DFT results

At the ωB97M-V/SMD//B3LYP-D4 level, the aqueous oxidation of the Si-Si bond of SiH-Si across the dimer of a nine-atom cage cut from Si(100) and capped with H (a cluster model of silicon) by HO2⁻ (3 further explicit waters, etchant at 1 mol/L, multistep oxidation) (remark: this method missed its lab check) shows a gas-phase electronic energy component of the Gibbs free energy of activation at 25 °C of -107.8 kJ/mol, a contribution of implicit solvation to the free energy of activation at 25 °C of 93.4 kJ/mol, a zero-point energy contribution to the Gibbs free energy of activation at 25 °C of 3.8 kJ/mol, a finite-temperature enthalpy correction to the Gibbs free energy barrier (without ZPVE) at 25 °C of 1.9 kJ/mol and an entropic contribution (−TΔS‡) to the Gibbs free energy of activation at 25 °C of 51.9 kJ/mol. According to ωB97M-V/SMD//B3LYP-D4, the Si–N bond-breaking reaction between HCl and Si(OH)3-N(SiH3)2 (silicon nitride in the cluster approximation) under aqueous conditions (3 further explicit waters, etchant at 1 mol/L, its parts already together, direct path with no adduct) (remark: this method missed its lab check; ωB97M-V's Si-N barriers are far below those from measured etch rates) has a gas-phase electronic energy component of the Gibbs free energy of activation at 25 °C of -63.7 kJ/mol, a contribution of implicit solvation to the free energy of activation at 25 °C of 62.6 kJ/mol, a zero-point energy contribution to the Gibbs free energy of activation at 25 °C of 7.3 kJ/mol, a finite-temperature enthalpy correction to the Gibbs free energy barrier (without ZPVE) at 25 °C of 3.7 kJ/mol and an entropic contribution (−TΔS‡) to the Gibbs free energy of activation at 25 °C of 45.2 kJ/mol.